Q: What does harmonic transition-state theory on RPBE//rev-vdW-DF2 give for the decomposition CH3CH* → CH3* + CH* on CuAl(001) in its η2 phase (Al/Cu-terminated, axes b < c < a)?
A: The log10 of the forward rate constant in s⁻¹ (200 °C) is -9.3, the log10 of the forward rate constant in s⁻¹ (300 °C) is -5.4, the log10 of the forward rate constant in s⁻¹ (400 °C) is -2.6 and the log10 of the backward rate constant in s⁻¹ (300 °C, per site at unit coverages) is -6.8.

Q: What does rev-vdW-DF2//r2SCAN+rVV10 give for the reaction Cu* + HCl(g) + 2 CO(g) → Cu vacancy holding 1 H + CuCl(CO)2(g) at a top Cu atom (originally bonded to 1 O) on bare Cu2O(111) (1.24 nm² cell) (remark: not checked against measurements; its electronic state is in doubt)?
A: The overall reaction energy per atom removed is -1.16 eV.